| Crystal | Space group | System | experimental value | Theory | Remark | Result |
|---|---|---|---|---|---|---|
| Sm5Pt2Te2 | No. 64 | - | - | DFT-r2SCAN | without scattering by electrons; metallic, and in good metals electrons carry most of the heat; the lattice part leaves out scattering by electrons, so may be too high | κ_lat along the a axis at 300 K from the phonon Boltzmann equation in r2SCAN 0.76 W/m-K; phonon thermal conductivity along b at 300 K from r²SCAN Boltzmann transport calculations 0.82 W/m-K; c-axis κ_lat at 300 K from first-principles Boltzmann transport (r²SCAN) 0.84 W/m-K; direction-averaged phonon thermal conductivity of the isotopically pure crystal at 300 K from the Boltzmann transport equation with r2SCAN 0.81 W/m-K; r2SCAN Boltzmann-transport lattice thermal conductivity κl along the best-conducting direction at 300 K 0.84 W/m-K |
| ordered Ga0.2Al0.8Sb | No. 44 | - | Ga0.2Al0.8Sb (alloy, F-43m): band gap = 1.49 eV (300 K, cast ingot, p-type 8.6e17 to 2.8e18 cm-3, optical) | DFT-r2SCAN | - | calculated lowest direct bandgap 1.51 eV |
| V3MoO6 | No. 146 | - | - | HSE06, on the structure from r²SCAN+U | - | high-frequency dielectric constant ε∞ 6.54 |
| Sc3Se3S | No. 8 | - | - | DFT-r2SCAN | - | volume 22.1 Å3/atom |
| FeAl4Si(114) slab | No. 140 | spin-unpolarized | - | DFT-r2SCAN | - | electron work function 4.40 eV |
| Sc2Co3Si5 | No. 15 | - | - | DFT-r2SCAN | the magnetic order is undecided | maximum local moment m_max 0.49 Bohr magnetons; μ_0M_s 0.00 T; magnitude of the spin polarisation P at the Fermi energy 0.00 %; E(lowest non-FM order) − E(FM) -3 meV per magnetic atom |
| Tm5Pt2Te2 | No. 64 | - | - | Boltzmann equation in r²SCAN | without scattering by electrons; metallic, and in good metals electrons carry most of the heat; the lattice part leaves out scattering by electrons, so may be too high | lattice thermal conductivity anisotropy κ_max/κ_min at 300 K (r2SCAN) 1.12; smallest principal value of the lattice thermal conductivity tensor at 300 K calculated with the r²SCAN functional 1.02 W/m-K; isotropic average of the lattice thermal conductivity tensor at 300 K (Boltzmann transport, r2SCAN meta-GGA) 1.09 W/m-K |
| Ca3SbBO3 | P63/mmc | - | - | r²SCAN, at 300 K with vibrations | - | r2SCAN volume at 300 K including vibrational effects 18.50 Å3/atom |
| Zr3Ge2 | No. 127 | - | - | DFT-r2SCAN | - | volume 19.5 Å3/atom |
| Cs2MnTe2 | No. 72 | - | - | DFT-HSE06 | - | calculated Eg 3.04 eV |
| delafossite silver indium oxide | - | - | - | DFT-HSE06 | - | n-type DOS effective mass md* at the HSE06 level 0.33 mₑ; HSE06 Fermi surface complexity factor for electrons 1; minimum eigenvalue of the electron effective mass tensor at the HSE06 level 0.27 mₑ; maximum eigenvalue of the electron effective mass tensor at the HSE06 level 0.37 mₑ; assured Nv*K* for electrons (HSE06) 1; assured DOS mass md* for electrons from HSE06 0.33 mₑ |
| Nd2GeI2 | No. 164 | temperature: 300, mass of: I, mass: 79.9 | - | Boltzmann equation in r²SCAN+rVV10, with I's mass set to 79.9 | - | orientation-averaged phonon thermal conductivity at 300 K from the Boltzmann transport equation using r²SCAN and a modified mass for one element 5.30 W/m-K; largest principal value of the r2SCAN BTE lattice thermal conductivity tensor at 300 K with the mass of one element artificially altered 7.46 W/m-K; minimum over directions of the lattice thermal conductivity κl at 300 K from r2SCAN Boltzmann transport with mass substitution on one element 1.00 W/m-K; ratio of maximum to minimum directional lattice thermal conductivity at 300 K from the Boltzmann transport equation with r2SCAN and an altered atomic mass for one element 7.49; orientationally averaged lattice thermal conductivity κl at 300 K with monoisotopic elements and mass substitution on one species (Peierls–Boltzmann equation, r2SCAN) 5.40 W/m-K; average phonon linewidth-to-frequency ratio at 300 K from the r2SCAN Boltzmann transport equation with the mass of one element modified 0.73 % |
| NaSc2S3 | No. 164 | - | - | r²SCAN, from the optical spectrum | - | plasma frequency of the conduction electrons 3.11 eV |
| In4GeS4 | No. 205 | - | - | DFT-r2SCAN | - | density 4.71 g/cm^3; decomposition energy ΔEd (compound minus competing phases) -16 meV/atom; cohesive energy (E_coh) 3.45 eV per atom |
| LiNb2O5 | No. 14 | - | - | r²SCANh | - | net magnetic moment μ 0.00 Bohr magnetons per atom |
| ordered Mg0.5Hg0.5Te | No. 160 | - | - | DFT-r2SCAN | - | volume 34.6 Å3/atom |